Crystal	Case	Method	Average distance from cobalt to the coordinated carboxyl oxygen [Å]	⟨r(Co–OOH)⟩ [Å]	Mean bond length ⟨Co–Ow⟩ [Å]	no. of H-bonds donated to outer H₂O	no. of H-bonds accepted from outer H₂O
neutral complex [Co(C3H2O4)(OH)(H2O)3] in water	octahedral, singlet, ligand bound by 2 carboxyl O; ligand, in any protonation state: malonate	B3LYP-D4/C-PCM with 12 explicit outer waters	1.885	1.864	1.967	6	7